Computed values

We ran vdW-DF2 on C2H4N2S2 (P21/c) (at 3 GPa) (remark: doubtful) and found that its electron effective mass m* is 1.79 m_0. When BiInCs2I6 (R3, #146) (+0.75% shear strain between [1-100] and [0001]) is calculated with r2SCAN (remark: doubtful: the result may have an error that comes from the set-up or the analysis), the electron effective mass m* is 0.13 m_0. When ZnHg3Mg2S6 (P3m1, #156) (at 1 GPa) is calculated with PBEsol, the electron effective mass m* is 0.09 m_0. When NbCrBa2O6 (Fm-3m, #225) (-1.6% uniaxial strain along [111]) is calculated with PBEsol (remark: not the ground state), the electron effective mass m* is 0.56 m_0. When C2H6Zn (P2_1/c, #14) is calculated with rVV10, the electron effective mass m* is 1.08 m_0. When RbPbBr3 (R-3c) is calculated with r2SCAN+SOC, the electron effective mass m* is 0.25 m_0. When PbSrCu2Lu2S6 (Amm2, #38) (+1.5% uniaxial strain along [100], other dimensions held) is calculated with r2SCAN (remark: doubtful), the electron effective mass m* is 0.65 m_0. When ScLuY2S6 (C2/m, #12) is calculated with WC, the electron effective mass m* is 0.58 m_0. We ran r2SCAN+D3(BJ) on C10H6Ga2F4N4 (C2/m, #12) (+1.5% uniaxial strain along [001]) and found that its electron effective mass m* is 3.09 m_0. We ran PBEsol on Sc2CdSiO6 (R3, #146) and found that its electron effective mass m* is 0.58 m_0. When Cu2ScLuO2Se2 (P4mm, #99) (-4.5% uniaxial strain along [110], other dimensions held) is calculated with PBEsol, the electron effective mass m* is 1.03 m_0. When Sr2ZrPtO6 (I4/m) is calculated with PBEsol (remark: doubtful), the electron effective mass m* is 0.43 m_0.